DFT results

The O 1s photoelectron line of karrooite (MgTi2O5) [Cmcm, no. 63] (reference: IrO2, in space group 136) was studied in r2SCAN, where its electron binding energy with the valence band edge Ev taken as zero equals 527.63 eV, its XPS chemical shift equals -2.37 eV, its initial-state core-level shift equals -3.76 eV and its final-state part of the XPS binding energy shift equals 1.39 eV.

Within r2SCAN, the Tl 4f photoelectron line of thallium calcium cobalt chloride TlCaCo2Cl8 [P-1, no. 2] (reference: thallium, in space group 194) is found to have an electron binding energy with the valence band edge Ev taken as zero of 117.38 eV, a XPS chemical shift of -0.42 eV, an initial-state core-level shift of -1.86 eV and a final-state part of the XPS binding energy shift of 1.43 eV.

The Mg 2p3/2 photoelectron line of CaAl2Si2-type BaMg2As2 [P-3m1, no. 164] was studied in HSE06, where its electron binding energy with the valence band edge Ev taken as zero equals 49.35 eV.

The Mo 3d core level of WMo3Se8 [P-6m2] (reference: molybdenum, in space group 229) was studied in r2SCAN, where its electron binding energy with the valence band edge Ev taken as zero equals 228.28 eV, its XPS chemical shift equals 0.38 eV, its initial-state core-level shift equals 0.25 eV and its final-state part of the XPS binding energy shift equals 0.13 eV.